DFT results

We ran r²SCAN molecular dynamics on one impact of a neutral 5 eV Cl atom on Ru(0001) without adsorbates (impact along the surface normal, target point offset 0.1 Å from the highest Ru, initial lateral distances 0.10 Å to top Ru and 1.48 Å to subsurface Ru (2.0 Å deep), substrate temperature 0 K, at the time of maximum force on the incident particle) (remark: one trajectory, not a mean) and found that its force on the projectile is 31.8 eV/Å, its distance from the projectile to the nearest Ru atom is 1.66 Å, its depth of the projectile (below the host's highest atom, negative above it) is -1.62 Å and its kinetic energy of the projectile is 0.20 eV.
When an O vacancy near the interface of amorphous Al2O3 on monolayer WSe2 (3.2 Å into the amorphous Al2O3 from interface 1, total charge +1, reaction: H in the O vacancy → the vacancy + H on a nearby anion) is calculated with HISS (remark: one path at one site in one model; an end point may not be fully relaxed; may include a change elsewhere in the stack; the path dips below its end; not checked against measurements), the reaction energy (final less initial state) is 2.40 eV.
When the decomposition of SiF3CH3* into SiF2CH3* and F* over Si/Ti-terminated TiSi2(131) in the C54 phase (lattice constants ordered a < b < c) is calculated with rev-vdW-DF2 (remark: not checked against measurements), the reaction energy (each species adsorbed separately) is -1.04 eV.
When Ge on Ga's site next to Mn on Ga's site in wurtzite GaN [P63mc] (charge +1, spin 2, about C1 symmetry, nucleus: Mn with 4 N at 1.92 to 2.08 Å, part of the defect and with the most spin) is calculated with r²SCAN on HSE06 geometries (remark: not checked against measurements), the quadrupole coupling eQVzz/h of ⁵⁵Mn is 88.2 MHz.
When an O atom (in HO3Ru; bonded to Ru) of reacted RuO4 (split into GeHO3Ru (with GeH from the slab, on Ge) and O (on Ge)) on Ge(100)-(2×1), with one H on each dimer atom (coverage 0.78 per nm²) is calculated with PBEsol ΔSCF on r²SCAN+rVV10 geometries (remark: not checked against measurements; other products may be lower; less sure, as electrons probably drifted into a level that the hole pulls down), the core-level O 1s binding-energy shift (relative to O bonded to Ru in gaseous RuO4) is -4.17 eV.
We ran B3LYP-D4/C-PCM on the aqueous oxidation of the Si-Ge bond of Si(GeH3)3-GeH3 (a cluster model of SiGe) by ClO⁻ (3 further explicit waters, etchant at 1 mol/L, one-step oxidation) (remark: this method missed its lab check; only the oxidant's O transfer was searched, and its Cl transfer may be much faster; ωB97M-V's barriers for Ge and SiGe are far above those from measured etch rates) and found that its Gibbs energy rise at 25 °C (between the two points that set ωB97M-V's barrier) is 68.5 kJ/mol.
We ran RPBE//rev-vdW-DF2 on adsorbed H atom on the (111) surface of Rh precovered with 1.3 CF3C(O)CHC(O)CF3 per nm² (1.57 nm² cell, hfac: hexafluoroacetylacetonate) (remark: the same calculation in rev-vdW-DF2 missed its lab check on clean surfaces; the clean surface's cell may differ in width) and found that its change in adsorption energy from the clean surface (positive if weaker) is 0.02 eV.
We ran optB88-vdW//rev-vdW-DF2 on the reaction IrCp(CO)2* → Ir(CO)2* + (Cp)* on Ir(111) precovered with 1.9 (Cp) per nm² (cell cross-section 1.61 nm^2) (remark: the same calculation in rev-vdW-DF2 missed its lab check on clean surfaces' barriers; the layer has a lower arrangement that the search missed) and found that its energy of the transition state relative to the gas-phase reactant is -2.43 eV and its energy of the transition state less that on the clean surface, both relative to the gas is 0.59 eV.